According to GGA-PBE, SnGe2Si (space group Cm) (under uniaxial strain of -1.5% in the [100] direction) has a V/N of 25.6 Å³/atom.